1. gas-phase dissociation SiF3(StBu) → SiF3 + StBu: ωB97M-V//ωB97X-D3(BJ) (remark: not checked against measurements) energy required to break the bond at T = 0 K 4.14 eV
2. Pt5 cluster adsorbed on clean AlN(10-10), lowest form found, unreacted with the surface: DFT-PBEsol (remark: the same calculation in r2SCAN+rVV10 missed its lab check; a larger cell may hold a lower, longer shape; the program warned about an electronic state) per-atom atomization energy of the supported cluster, to free atoms and the bare surface 5.32 eV
3. reaction [GeF4–F]⁻(aq) + H2O (Ge–F bond scission), 3 further explicit waters, in pure water, associative path: ωB97M-V/C-PCM//B3LYP-D4 (remark: this method missed its lab check) Gibbs free energy of activation ΔG‡ at 25 °C for the greatest climb from the reactants or any previously reached minimum 57.9 kJ mol⁻¹, base-10 logarithm of the per-bond Eyring rate (s⁻¹) in neat water at 25 °C 2.7
4. an isolated pair of neutral F and Zr atoms, lowest electronic state found, relative to the separate atoms: scalar-relativistic ωB97M-V (remark: not checked against measurements) pair potential V(r) at r = 1.6 Å -4.999 eV